formula	symmetry	theory	E_f [eV per atom]
Ti4Sc2O11	C2/c, monoclinic	r2SCAN	-3.40
Zr6AlCaN8	P3m1, trigonal	r2SCAN	-1.82